First-principles data

crystal	case	method	remark	radial force constant of the shortest Pd–Si pair [eV/Å²]	Pd–Si stretching force constant for the 2nd nearest Si atom [eV/Å²]	Pd–Si stretching force constant for the 3rd to 4th nearest Si atoms [eV/Å²]
zinc-blende GeSi	Pd_Ge, ordered model, charge q = 0	r2SCAN	rough, as its electronic state depends on the k-points; rough, as an atom is too loosely held to be harmonic	7.8	7.8	6.2